First-principles data

Tb$_5$S$_7$ (C2/m, #12) by r2SCAN+rVV10 (remark: 4f moments left out) -> net spin moment 0.00 μ_B/atom
SrSi(BO$_3$)$_2$ (R$\bar{3}$, #148) by DFT-r2SCAN -> net spin moment 0.00 μ_B/atom
chalcopyrite ZnSiAs$_2$ (I$\bar{4}$2d, #122) by r2SCAN+rVV10 -> net spin moment 0.00 μ_B/atom
CdZnMo$_3$O$_8$ (P6$_3$mc, #186) by r2SCAN+U -> net spin moment 0.00 μ_B/atom